## quartz (SiO2) (P3221, no. 154), nearest-neighbor Ge_Si–As_Si pair, charge 0, spin 1/2, about C1 symmetry, nucleus: As with 4 O at 1.73 to 1.86 Å, part of the defect and with the most spin
r2SCAN on HSE06 geometries results
remark: this charge is never the stable one
quadrupole coupling eQVzz/h of ⁷⁵As: -95.7 MHz
net spin on the atom (in its Voronoi cell): 0.356 electrons

## a-InGaZnO4 model prepared by cooling at 270 K/ps, In atom (bonded to 6 O at 2.08 to 2.40 Å), defect-free, melt-quenched sample 8
HSE06 on r2SCAN geometries results
remark: such values missed their lab check, which had only other elements; a learned potential made the glass
quadrupole coupling C_Q of ¹¹⁵In: 172 MHz

## pristine Ru(0001), C atom (in CO; bonded to O, and to 3 Ru of the surface) of reacted RuCpEt(CO)2 (split into C8H10ORu (on Ru) and CO (on Ru)), adsorbate coverage of 0.99 per nm²
r2SCAN ΔSCF on r2SCAN+rVV10 geometries results
remark: not checked against measurements; other products may be lower
core-level C 1s binding-energy shift (relative to C bonded to O and Ru in gaseous RuCpEt(CO)2, after adding the adsorbate-free surface's work function): -2.72 eV
initial-state part of the C 1s shift (relative to C bonded to O and Ru in gaseous RuCpEt(CO)2, after adding the adsorbate-free surface's work function): 0.36 eV
final-state (screening) part of the C 1s shift (relative to C bonded to O and Ru in gaseous RuCpEt(CO)2, after adding the adsorbate-free surface's work function): -3.08 eV

## polar o-phase (Pca21) HfO2 (001) film with 6 layers of metal ions and vacuum on both sides, 1 by 2 cell, polar axis c, positive face takes up 3 OH⁻ and negative face an equal number of H⁺ per 52 Å² cell
HSE06 on r2SCAN+rVV10 geometries results
remark: not checked against measurements; includes the effect of the field from its faces' net charge; rough, as the bare film leaves this phase
energy change from the bare film (per pair of charges put on the faces, taking up H2O, negative if favorable): -1.247 eV